With r²SCAN, we obtain for ZrTiHf₂O₈ (space group Immm, #71) a VRH shear modulus G of 107.5 GPa, a VRH Young's modulus of 278.7 GPa, a Hill-averaged Poisson ratio of 0.296, a longitudinal wave velocity of the polycrystalline aggregate of 7.183 km/s and a polycrystalline shear wave velocity of 3.870 km/s. Calculations on La6AlInC2 (space group Fm-3m) with SevenNet-0 (machine-learned potential) yield a VRH shear modulus G of 20.34 GPa, a VRH Young's modulus of 54.60 GPa, a max. Γ phonon freq. (computed cell) of 337.3 1/cm, a Hill-averaged Poisson ratio of 0.342, a longitudinal wave velocity of the polycrystalline aggregate of 3.821 km/s and a polycrystalline shear wave velocity of 1.871 km/s.